1. Ga1 In1 O4 Zn1 [R3m], cerium-on-gallium substitution, ordered model, charge +1: PBEsol (remark: its small supercell probably lowers the symmetry) distance from Ce to O (the 3 nearest O) 2.13 Å, stretching force constant between Ce and O (the 3 nearest O) 10.7 eV/Å², distance from Ce to O (the 4th nearest O) 2.14 Å, stretching force constant between Ce and O (the 4th nearest O) 8.7 eV/Å², distance from Ce to O (the 5th nearest O) 2.15 Å, stretching force constant between Ce and O (the 5th nearest O) 7.5 eV/Å²